First-principles data

MnVO3 in Pna21 was studied in DFT (r2SCAN), where its E_f equals -2.4 eV/atom.
Within r2SCAN+U, FePa2O6 in Immm is found to have an E_f of -3.4 eV/atom.
Within DFT (r2SCAN), Mn6Co11Ga15 in R-3m is found to have an E_f of -0.1 eV/atom.
CsYbI3 in Pnma was studied in DFT (PBE), where its E_f equals -1.5 eV/atom.
HfFe4Al8 in I4/mmm was studied in DFT (r2SCAN), where its E_f equals -0.4 eV/atom.
Within r2SCAN+U+rVV10, Fe5O3Cl9 in Amm2 is found to have an E_f of -1.2 eV/atom.
YNiMn2O6 in Immm was studied in DFT (r2SCAN), where its E_f equals -2.3 eV/atom.
NaAu3Ga2 in P6/mmm was studied in DFT (PBE), where its E_f equals -0.3 eV/atom.
KSbB2O6 in Cc was studied in DFT (r2SCAN), where its E_f equals -2.2 eV/atom.
InCrF3 in P3121 was studied in r2SCAN+rVV10, where its E_f equals -2.3 eV/atom.
RaMn3O6 in Cmcm was studied in DFT (r2SCAN), where its E_f equals -2.3 eV/atom.
La6Pd7Bi6 in Cm was studied in DFT (r2SCAN), where its E_f equals -1.0 eV/atom.